Calculated properties

ZrCl₃ in P1̄
functional: r2SCAN+D4
net magnetic moment: 0.00 μB/atom

TiO(SeO₄) in C2/c
functional: r2SCAN+rVV10
net magnetic moment: 0.00 μB/atom

BaYCuS3 in Cmcm
functional: r2SCAN meta-GGA
net magnetic moment: 0.00 μB/atom

Tl2PbBi2O6 in P-3
functional: r2SCAN+rVV10
net magnetic moment: 0.00 μB/atom